According to r2SCAN, In<sub>2</sub>LaCa in No. 123 has a volume of 30 Å³ per atom.

According to r2SCAN, post-perovskite Al<sub>2</sub>O<sub>3</sub> (remark: elastically unstable) has a density of 4.14 g/cm³. In experiments on Al2O3 (α, R-3c), the density is 3.97 g/cm³ (theoretical density).

At the r2SCAN level, Zr<sub>3</sub>Li<sub>14</sub>K<sub>2</sub>O<sub>14</sub> in No. 71 shows an electron density of states mass of 1.0 m_e, an effective density of conduction states at 300 K of 2.6e+19 per cm³, a distance to the next conduction band of 0.04 eV, a hole mass of 2.8 m_e, a hole density of states mass of 4.9 m_e and an effective density of valence states at 300 K of 2.7e+20 per cm³.

At the r2SCAN+rVV10 level, InYbCaSe<sub>4</sub> in No. 62 shows a hole mass (along b) of 2.6 m_e, a hole mass (along c) of 2.6 m_e and a hole mass (along a) of 3.4 m_e.

At the r2SCAN level, Rh<sub>4</sub>CaSr<sub>2</sub>Sb<sub>3</sub> in No. 115 shows an interband ε2 (0.5 eV) of 43, an interband ε2 (0.75 eV) of 34, an interband ε2 (1 eV) of 33, an interband ε2 (1.25 eV) of 20, an interband ε2 (1.5 eV) of 12 and an interband ε2 (2 eV) of 14.

At the r2SCAN level, Zn<sub>4</sub>PdSr<sub>2</sub>Si<sub>3</sub> in No. 115 shows a volume of 19 Å³ per atom.

At the r2SCAN level, AlCuIrMg in No. 216 shows a unscreened plasma energy of free electrons of 7.19 eV, a lowest plasmon of 17.90 eV, a plasmonic quality −ε1/ε2 at 633 nm of 1.1, a sunlight absorbed by an opaque piece of 28 %, a daylight through a 10 nm film of 44 % and a mean interband ε2 from 800 to 2500 nm of 32.

According to r2SCAN, Al<sub>2</sub>Rh<sub>3</sub>Mo in No. 123 has a bulk modulus of 241 GPa.

According to r2SCAN, Y6InSi2 in Immm has a Curie Weiss temperature of 15 K.

At the r2SCAN level, ordered YbGe<sub>0.75</sub>Si<sub>0.25</sub> in No. 25 shows an electrons per atom (filled shells, Yb 5d) of 1.8, a band centre from the Fermi level (filled shells, Yb 5d) of -3.28 eV, an electrons per atom (filled shells, Yb 4f) of 13.7, a band centre from the Fermi level (filled shells, Yb 4f) of -0.32 eV, an electrons per atom (filled shells, Ge 4s) of 1.2 and a band centre from the Fermi level (filled shells, Ge 4s) of -8.75 eV.

According to r2SCAN+rVV10, ThCdRb<sub>2</sub>Se<sub>4</sub> in No. 10 has a mean electron effective mass of 0.49 electron masses.

According to r2SCAN, Ti3Mn2Pd in P4/mmm has a colour CIELAB (L*) of 80, a colour CIELAB (a*) of 0.00, a colour CIELAB (b*) of -2 and a colour CIELAB (C*) of 2.

At the r2SCAN+rVV10 shifted to the HSE06 gap level, BiYO<sub>2</sub>I<sub>2</sub> in No. 99 shows a refractive index at 589 nm (across c) of 2.60 and a refractive index at 589 nm (along c) of 2.40.

At the r2SCAN+rVV10 level, PaTlCs<sub>2</sub>Br<sub>8</sub> in No. 10 shows a mean Bader basin volume (Cs) of 40.1 Å³, a mean Bader basin volume (Tl) of 34.4 Å³, a mean Bader basin volume (Pa) of 19.0 Å³ and a mean Bader basin volume (Br) of 42.7 Å³.

According to r2SCAN, GaAu<sub>2</sub>MgBa in No. 119 has an elastic constant (C11) of 70.8 GPa, an elastic constant (C12) of 54.3 GPa, an elastic constant (C13) of 47.1 GPa, an elastic constant (C33) of 66.3 GPa, an elastic constant (C44) of 26.2 GPa and an elastic constant (C66) of 11.1 GPa.

According to r2SCAN, HfZr3O8 in P-1 has a hydrostatic bulk modulus of 180 GPa.